Computed values

When BaNiSn3 (I4mm) is calculated with GGA-PBEsol, the softest optical mode frequency at q = 0 (negative if unstable) is 76.80 cm⁻¹.
We ran r²SCAN on Ge<sub>2</sub>MgO<sub>6</sub>Ru (C2/m) (on the lattice of MgRuPb2O6) and found that its calculated band gap is 0.00 eV.
We ran GFN1-xTB (tight binding) on Al<sub>4</sub>As<sub>2</sub>NP (Amm2) and found that its softest optical mode frequency at q = 0 (negative if unstable) is 51.95 cm⁻¹.
When HgLaYZn (F-43m) is calculated with r²SCAN (remark: without LO-TO splitting), the highest phonon wavenumber at q = 0 (without LO–TO splitting) is 125 cm⁻¹.